Simulation summary

reaction Al(Me-amd)Cl* → AlCl* + Me-amd* on Al-terminated NiAl(100), Me-amd: N,N'-dimethylacetamidinate
functional: RPBE//rev-vdW-DF2
activation barrier relative to the adsorbed reactant: 0.47 eV